At the PBEsol on HSE06 geometries level, the carbon–tungsten complex ($\mathrm{C_{O}}$–$\mathrm{W_{Hf}}$) in monoclinic HfO$_{2}$ [P2$_{1}$/c, monoclinic] (charge +1, spin 1/2, on the O site with 4 Hf at a mean 2.20 Å, about C1 symmetry, nucleus: W with 6 O at 1.89 to 2.25 Å and 1 C at 1.91 Å, part of the defect, 1.91 Å from the atom with the most spin) (remark: transition-metal guests' couplings missed their lab check; this charge is never the stable one; the isotropic part lacks core polarization) shows an anisotropic ¹⁸³W hyperfine coupling constant b (A∥ = a + 2b) of 3.21 MHz.
According to rev-vdW-DF2, the band of the Si-O stretch of OH bonded to Si (mixed with the bend of OH bonded to Si; motion of the slab's own bonds; the lower in wavenumber of 2 such; one mode per cell) at the reacting site before the step O-MoOCl3* + H2S → O-MoOCl2(SH)* + HCl (earlier: MoOCl4 binds at O-H and loses Cl as HCl) on hydroxylated α-cristobalite SiO$_{2}$(101) (single silanols, 4.9 OH/nm²) (cell area 1.6 nm²) (remark: such values missed their lab check in r2SCAN+rVV10; less sure, as it couples to atoms that were held) has a harm. freq. of 850 cm-1.